Calculated properties

formula  case  theory  remark  result
Si(100)-(2×1), with one Cl on each dimer atom, then modified (Cl replaced by F: 0.8 per nm²)  recoil ejection of F from the surface, kick along the outward normal to the F atom, which has 1 F-Si bond to the surface and lies 0.44 Å below the highest atom, 1.18 nm² cell at 0 K  r²SCAN molecular dynamics  not checked against measurements  outward kinetic energy left to the F once it has escaped (estimated after a recoil of 6.88 eV) 0.20 eV; outward kinetic energy left to the F once it has escaped (estimated after a recoil of 8.357 eV) 1.95 eV
initially bare TiN(100), then modified (N replaced by 3 F: 5.6 per nm²)  recoil ejection of F from the surface, kick along the outward normal to the F atom, which has 1 F-Ti bond to the surface and lies 0.02 Å below the highest atom, 0.71 nm² cell at 0 K  r²SCAN molecular dynamics  not checked against measurements  outward kinetic energy left to the F once it has escaped (estimated after a recoil of 8.981 eV) 1.15 eV